DFT results

r2SCAN+rVV10 predicts that Pm-3m MgPd(100) on P-6m2 WC(10-10) has a work of interfacial separation of 3.38 J/m2, a minimum interfacial distance of 2.04 Å and a ΔΦ (film relative to the substrate) of -1.02 eV.
r2SCAN+rVV10 predicts that I4/mmm Bi2O2Se(101) with an I41/amd ZrSiO4(100) overlayer has a work of interfacial separation of 0.335 J/m2, a minimum interfacial distance of 2.72 Å and an interface dipole potential of -0.0145 eV.